Computed values

When a Li_{Mg} center in ordered Mg0.25Cd0.75O (space group Pmmm) (under the most favorable growth conditions for the defect) is calculated with r2SCAN with HSE06 band edges, the defect formation energy E^f for a mid-gap Fermi level is 0.29 eV.